DFT results

* SrCaSn2O6 in Pmc21: HSE06 calculated lowest direct bandgap 3.92 eV, calculated E_gap with SO coupling 3.83 eV, calculated minimum direct band gap with spin-orbit coupling 3.92 eV
* SrSnAs in P4/nmm, #129: r2SCAN+rVV10 reflectance at 450 nm 31 %, reflectance at 550 nm 42 %, reflectance at 633 nm 47 %, reflectance at 650 nm 45 %